{"compound": "Bi15GdTe16Se16", "space_group": "No. 1", "method": "r²SCAN+rVV10", "remark": "the magnetic order is undecided", "total magnetic moment per atom [Bohr magnetons per atom]": 0.15}
{"compound": "GaCoS3", "space_group": "No. 164", "method": "r²SCAN+rVV10", "total magnetic moment per atom [Bohr magnetons per atom]": 0.00}
{"compound": "WBi4Ca4O13", "space_group": "No. 83", "method": "r²SCAN+rVV10", "total magnetic moment per atom [Bohr magnetons per atom]": 0.00}
{"compound": "RuNi2Ta", "space_group": "No. 131", "method": "r²SCAN", "total magnetic moment per atom [Bohr magnetons per atom]": 0.15}
{"compound": "MoAg4TeO8", "space_group": "No. 216", "method": "r²SCAN", "total magnetic moment per atom [Bohr magnetons per atom]": 0.00}
{"compound": "In3AgSe5", "space_group": "No. 8", "method": "r²SCAN+rVV10", "total magnetic moment per atom [Bohr magnetons per atom]": 0.00}
{"compound": "NbCuK2Se4", "space_group": "No. 70", "method": "r²SCAN+rVV10", "total magnetic moment per atom [Bohr magnetons per atom]": 0.00}
{"compound": "Ir2La2CsSi7", "space_group": "No. 63", "method": "PBEsol", "total magnetic moment per atom [Bohr magnetons per atom]": 0.00}
{"compound": "YSc2O4", "space_group": "Cmcm", "method": "r²SCAN", "total magnetic moment per atom [Bohr magnetons per atom]": 0.00}
{"compound": "Ba10O26P6", "space_group": "No. 2", "method": "PBE0", "total magnetic moment per atom [Bohr magnetons per atom]": 0.00}
{"compound": "Ag3Al2O4", "space_group": "P-3m1", "method": "r²SCAN", "total magnetic moment per atom [Bohr magnetons per atom]": 0.00}
{"compound": "Sr5MgAl2B6O18", "space_group": "No. 148", "method": "r²SCAN", "total magnetic moment per atom [Bohr magnetons per atom]": 0.00}